Simulation summary

With harmonic transition-state theory on optB88-vdW//rev-vdW-DF2, we obtain for the reaction COH* → CO* + H* on Ni-terminated δ-Ni2Si(100) (axes b < a < c) (remark: the same calculation in rev-vdW-DF2 missed its lab check on barriers) a log10 of the forward rate constant in s⁻¹ (200 °C) of 8.9, a log10 of the forward rate constant in s⁻¹ (300 °C) of 9.6, a log10 of the forward rate constant in s⁻¹ (400 °C) of 10.1 and a log10 of the backward rate constant in s⁻¹ (300 °C, per site at unit coverages) of -6.2. With HSE06-D3(BJ)//r²SCAN+rVV10, we obtain for the reaction [C4H12NSi]* + Ru(tmm)(CO)3 → [C4H12NSi]Ru(tmm)(CO)2* + CO (Ru(tmm)(CO)3 = tricarbonyl(trimethylenemethane)ruthenium) at a full inhibitor layer of bis(dimethylamino)dimethylsilane (bound by SiMe2(NMe2)2 + H* → SiC4H12N* + C2H7N; 1.4 per nm²) on Cu2O(100) slab with 5.6 bridge-bonded OH per nm² (native Cu oxide model) (1.43 nm² cell) (remark: not checked against measurements; an unconfirmed saddle) a transition-state energy (relative to the separated reactants) of 1.56 eV and an activation barrier (from the adsorbed state) of 2.26 eV. Calculations on EtSH adsorbed on Si(111), with one H on each top Si atom (coverage 0.87 per nm², intact) with RPBE-D3//r²SCAN+rVV10 (remark: not checked against measurements) yield an adsorption energy (negative if bound) of -0.27 eV. Calculations on an interstitial H atom in ferroelectric orthorhombic HfO2 (charge 0, spin 1/2, about C1 symmetry, nucleus: O with 1 H at 1.05 Å and 3 Hf at 2.12 to 2.32 Å, 1.05 Å from the atom with the most spin) with HSE06 (remark: this charge is never the stable one; the electron may be partly the host's own) yield a principal ¹⁷O hyperfine value (smallest in size) of -96.3 MHz, a principal ¹⁷O hyperfine value (middle in size) of -96.8 MHz, a principal ¹⁷O hyperfine value (largest in size) of -148 MHz and a core-polarization part of the isotropic ¹⁷O hyperfine coupling of 12.8 MHz. With r²SCAN+rVV10, we obtain for a top Zr atom (originally bonded to already come out onto the surface, 6.4 Å from its site, and has 6 F) carrying 1 HCOO (the surface has 1 F fewer) on fluorinated m-ZrO2(-111), F areal density 18.0 × 10¹⁴ cm⁻² (in a rebuilt form of the surface, 1.33 nm² cell) (remark: includes a rearrangement of the surface; the surface has many rebuilt forms, and lower ones may exist; the surface is metastable, as it has a lower form) a Bader charge of the Zr atom of 2.82 e, a total Bader charge of the ligands of -0.65 e, an outward displacement of the Zr atom of -1.49 Å, a length of the Zr atom's shortest bond to the surface of 2.07 Å and a number of the Zr atom's remaining bonds to the surface of 4. Calculations on host O atom near the interface of a-Al2O3 on a-InGaZn4O7 (1.3 Å into the amorphous Al2O3 from interface 2, total charge +1, reaction: O-H → H on another O, sought towards the channel's middle) with r²SCAN + harmonic transition-state theory (remark: one path at one site in one model; the products have a lower arrangement; only H's modes are counted; no tunnelling; not checked against measurements) yield a kinetic isotope effect on the reverse rate, hydrogen over deuterium (at 125 °C) of 3.6 and a kinetic isotope effect on the reverse rate, hydrogen over deuterium (at 400 °C) of 2.3. With CCSD(T)//ωB97X-D3(BJ), we obtain for the gas-phase dissociative electron attachment e⁻ + SiMe2(NEt2) → SiMe2 + NEt2⁻ (remark: not checked against measurements) a thermochemical threshold energy at 0 K of 2.16 eV. Calculations on substitutional Ca on the B site in h-BN in P63/mmc with r²SCAN+rVV10 (remark: the spin is unsure) yield a unpaired electrons (charge +1) of 2, a unpaired electrons (charge 0) of 1, a unpaired electrons (charge -1) of 0.0, a local moment on the Ca atom (charge +1, in its PAW sphere) of 0.00 μB and a local moment on the Ca atom (charge 0, in its PAW sphere) of 0.01 μB. With PBEsol, we obtain for the band of the Hf-Cl stretch of Cl bonded to Hf (one mode per cell) at the reacting site after the step HfCl4 → HfCl3* + Cl* on bare α-quartz SiO2(0001), closed by siloxane bridges (1.4 nm² cell) (remark: such values missed their lab check in r2SCAN+rVV10; the product may have lower forms) a harmonic wavenumber of 387 cm-1. With PBE0-D3(BJ)//ωB97X-D3(BJ), we obtain for the gas-phase dissociative electron attachment e⁻ + SiH2(iBu) → SiH(iBu) + H⁻ (remark: not checked against measurements) a thermochemical threshold energy at 0 K of 2.36 eV. Calculations on a Zn atom (neighbours O at 1.92, 1.93, 2.13 and 2.18 Å; nearest metal Zn at 2.86 Å; 2.14 Å from the defect) at an O vacancy (charge +1; the missing O was bonded to 1 Ga and 3 Zn; nearest metals Ga at 1.8 Å, Zn at 1.9 Å, Zn at 2.1 Å, Zn at 2.6 Å and Ga at 3.1 Å) in amorphous InGaZnO_x (In/Ga/Zn molar ratio 1/3/6) with LAK on r²SCAN geometries (remark: not checked against measurements; a learned potential made the glass; the isotropic part lacks core polarization; this form is never the stable one in HSE06) yield an isotropic ⁶⁷Zn hyperfine coupling of 28.2 MHz, a principal ⁶⁷Zn hyperfine value (smallest in size) of 26.1 MHz, a principal ⁶⁷Zn hyperfine value (middle in size) of 26.5 MHz and a principal ⁶⁷Zn hyperfine value (largest in size) of 32.2 MHz. Calculations on A15 Mo3Ge in Pm-3n ((001) top surface, current in that plane and perpendicular to [100], single crystal with fully diffuse surfaces) with r²SCAN + a Boltzmann size-effect model (remark: not checked against measurements; its bulk resistivity comes from a calculation that missed its lab check) yield a square-wire resistivity at 295 K (5 nm wide) of 34.9 μΩ cm, a square-wire resistivity at 295 K (10 nm wide) of 24.6 μΩ cm and a square-wire resistivity at 295 K (20 nm wide) of 19.6 μΩ cm. With optB88-vdW//r²SCAN+rVV10, we obtain for (cyclopentadienyl)tris(dimethylamido)hafnium adsorbed on a full inhibitor layer of benzaldehyde (bound by benzaldehyde → C7H5O* + ½ H2; 2.0 per nm²) on W(110) (clean surface) (1.48 nm² cell) (remark: not checked against measurements) a molecular adsorption energy (negative if bound) of -1.02 eV. With r²SCAN ΔSCF on r²SCAN+rVV10 geometries, we obtain for a C atom (bonded to H and 2 C, and to Ta of the surface) of intact adsorbed hexafluoroacetylacetone (enol) on distorted cubic TaN(100) without adsorbates (coverage 0.65 per nm²) (remark: not checked against measurements; the thin slab distorts; the surface is metastable, as it has a lower form; the slab is probably too thin, so it may be 0.4 eV off) a core-level C 1s binding-energy shift (relative to C bonded to H and 2 C in gaseous Hhfac, after adding the adsorbate-free surface's work function) of -3.56 eV, an initial-state part of the C 1s shift (relative to C bonded to H and 2 C in gaseous Hhfac, after adding the adsorbate-free surface's work function) of -0.51 eV and a final-state (screening) part of the C 1s shift (relative to C bonded to H and 2 C in gaseous Hhfac, after adding the adsorbate-free surface's work function) of -3.05 eV. With r²SCAN+rVV10, we obtain for a single Ru adatom on bare β-Mo2N(001) (unreacted with the surface) (remark: this method missed its lab check; rests on an intact structure that is metastable against reacting with the surface; the slab's magnetism may be an artefact) a binding energy against the free atom (positive if bound) of 5.05 eV. With r²SCAN+rVV10, we obtain for rutile-type TiO2 with 1 substitutional Al on the Ti sublattice and 1 interstitial H per 8-formula-unit cell (lowest arrangement found, (110) film at +2% biaxial strain, space group P1) (remark: not checked against measurements) a computed band gap of 2.54 eV. Calculations on an isolated pair of neutral He and Rh atoms (lowest electronic state found, positive if the Rh end is positive) with scalar-relativistic r²SCAN yield a dipole moment (0.7 Å apart) of 1.41 D, a dipole moment (0.8 Å apart) of 1.35 D, a dipole moment (0.9 Å apart) of 1.23 D, a dipole moment (1 Å apart) of 1.70 D, a dipole moment (1.1 Å apart) of 1.56 D and a dipole moment (1.2 Å apart) of 1.39 D. Calculations on the gas-phase dissociation CuCl(NMe3) → Cu(NMe3) + Cl with B2GP-PLYP-D3(BJ)//ωB97X-D3(BJ) (remark: not checked against measurements) yield a bond dissociation energy at 0 K of 5.03 eV. With r²SCAN, we obtain for monoclinic β-Ga2O3 (C2/m) with 2.5% of the Ga atoms replaced by Ge (9.5×10²⁰ cm⁻³) (periodic array of neutral dopants, site beside 4 O, at the undoped r2SCAN lattice, site symmetry m, no spin-orbit coupling) (remark: the same calculation in HSE06 missed its lab check; another form is close in energy, and other methods may prefer it) a Fermi level above the valence band edge of 3.926 eV, a rise of the absorption edge of 0.968 eV, an optical effective mass of the electrons of 0.427 m_e and a unscreened plasma energy of 1.75 eV. Calculations on the gas-phase reaction Al2(CH3CH(CH2)CH3)6 → 2 Al(CH3CH(CH2)CH3)3 with RPBE//PBE0-D3(BJ) (remark: not checked against measurements) yield a dissociation enthalpy at 298 K of -44.1 kJ/mol. Calculations on an isolated Zn⁰–Os⁰ atom pair (lowest electronic state found, classical scattering by the repulsive part of the potential, by centre-of-mass energy) with scalar-relativistic CCSD(T) (remark: not checked against measurements) yield a momentum-transfer cross section (at 100 eV) of 4.42 Å². With r²SCAN-D4/SMD//B3LYP-D4 with no outer waters, we obtain for the aqueous conversion of [Mn(C2H4O7P2)(H2O)4]²⁻ (octahedral, sextet, ligand bound by 2 phosphoryl O, protonated at alcohol O) to [Mn(C2H4O7P2)(H2O)3]²⁻ (trigonal bipyramidal, sextet, ligand bound by 2 phosphoryl O, protonated at alcohol O) (balanced by liquid water; ligand, in any protonation state: 1-hydroxyethane-1,1-diphosphonate) (remark: not checked against measurements) a standard Gibbs energy change at 25 °C of 8.1 kJ/mol. With ωB97M-V/SMD//B3LYP-D4, we obtain for the third intermediate in the aqueous cleavage of the Si-O bond of Si(OH)3-OTi(OH)3 (a cluster model of a silicate of Ti) by HF with H3O⁺ (3 further explicit waters, etchant at 1 mol/L, its parts already together, associative path; at this point: adduct) a Si-O Wiberg bond order (bond to the leaving group) of 0.62, an intrinsic atomic orbital charge on the central Si of 1.93 e, an intrinsic atomic orbital charge on the leaving O of -0.86 e and a Si-F Wiberg bond order (new bond) of 0.50. With r²SCAN ΔSCF, we obtain for an In atom (with a share of the trapped electrons; neighbours O at 2.04, 2.18, 2.23, 2.34 and 2.59 Å; nearest metal Zn at 2.65 Å; 2.31 Å from the defect) at an O vacancy (charge 0; the missing O was bonded to 1 In, 1 Ga and 2 Zn; nearest metals Zn at 1.4 Å, Zn at 1.7 Å, In at 2.3 Å, Ga at 2.7 Å and Ga at 3.1 Å) in amorphous phase of InGaZnO4 (3 K/ps quench) (remark: not checked against measurements; a learned potential made the glass; includes a lasting rearrangement of the glass) a core-level In 3d binding-energy shift (relative to its element's mean in the defect-free film) of -0.58 eV.